Task: estimate the DFT (PBEsol) result for a neutral Mn-on-Cu antisite defect (Mn$_{Cu}$) in MnCuSrTe$_{3}$ (P2$_{1}$/m) (24-atom cell).
Answer: N(E) within ~0.4 eV of E$_{F}$ 0.467 states/eV per atom, spin polarisation of the electronic states near the Fermi level 55.05 %, total spin moment per cell 21.95 μB and highest spin moment of any atom 4.061 μB

Task: estimate the DFT (r2SCAN) result for SnO$_{2}$ (tin(IV) oxide) (C2/m).
Answer: avg. distance from Sn to its 6 NNs 2.072 Å